Computed values

1. VCr (No. 221): mBEEF mean density of states in a window of roughly ±0.2 eV centred on E_F 0.860 states/eV per atom, mean Fermi speed 5.080 10⁵ m/s
2. Ni₃S (No. 63): WC mean density of states in a window of roughly ±0.2 eV centred on E_F 0.910 states/eV per atom
3. rhombohedral LaFeO₃, under uniaxial strain of -3% in the [0001] direction: GGA-PBEsol mean density of states in a window of roughly ±0.2 eV centred on E_F 0.547 states/eV per atom, spin polarisation of the electronic states near the Fermi level -60.75 %, highest spin magnetic moment among all atomic sites 2.430 μB [expt.: unstrained LaFeO3 (Pnma): ordered moment = 4.6 μB (for Fe)]
4. hexagonal VB₂, uniaxially strained by +3% along [0001], zero transverse strain: LDA mean density of states in a window of roughly ±0.2 eV centred on E_F 0.427 states/eV per atom, mean Fermi speed 4.754 10⁵ m/s, energy relative to the unstrained structure 10.71 meV/atom, applied uniaxial stress (σ > 0 for tension) 14.99 GPa
5. TiNb₂ (No. 227): BLYP mean density of states in a window of roughly ±0.2 eV centred on E_F 2.233 states/eV per atom
6. Ca2CrN2 (C2/m): optB88-vdW mean density of states in a window of roughly ±0.2 eV centred on E_F 0.365 states/eV per atom
7. AuCu (No. 221): HSE mean density of states in a window of roughly ±0.2 eV centred on E_F 0.240 states/eV per atom, mean Fermi speed 15.03 10⁵ m/s, energy relative to the I41/amd phase -3.17 meV/atom
8. In2Al2As3Bi (R3m): MS1 mean density of states in a window of roughly ±0.2 eV centred on E_F 0.104 states/eV per atom